compound, symmetry, case, functional, remark, result
RhPt, R-3m, "(10-11) surface, 4.7 Å film", GGA-PBEsol, -, vacuum work function 5.54 eV
In2Ca4O(001), I41/amd, 13.7 Å thick, vdW-DF-cx, -, vacuum work function 2.58 eV
BaMgAu2Zn, I-4m2, -, LDA, -, N(E) within ~0.2 eV of E_F 0.407 states/eV per atom
Al5Ti2(100), C2/m, 17.0 Å thick, GGA-PBEsol, -, surface energy per unit area 2.02 J/m^2
MnAu14Ge, Amm2, "neutral Au vacancy (site 4 of 7), 32-atom cell, from the pure elements", GGA-PBEsol, -, formation energy 0.37 eV
Cs4KH5, R-3m, -, LDA, -, directional harmonic mean hole mass ⟨1/m_h*⟩⁻¹ 0.546 mₑ
Sc8P3Te3S, R-3m, "neutral P interstitial, 30-atom cell, from the pure elements", r2SCAN+rVV10, -, formation energy -3.91 eV
Ir2FeTi3(110), P4/mmm, 8.2 Å thick, r²SCAN, doubtful, net magnetization 0.20 μB/atom
Co3Ga2Ge2, Immm, -, r²SCAN, -, N(E) within ~0.2 eV of E_F 0.476 states/eV per atom
Zn6Mg2CaSr7, Fmm2, -, r²SCAN, -, cell volume per atom 30.3 Å³/atom
Te2O3ClF, P1, -, MS0, doubtful: it includes the strain energy of another functional's geometry, ΔH_f -1.21 eV per atom
TlF, -, "(010)-oriented film, ~9 Å thick, outermost Tl replaced by K", HSE06, -, ionization potential (IP) 5.37 eV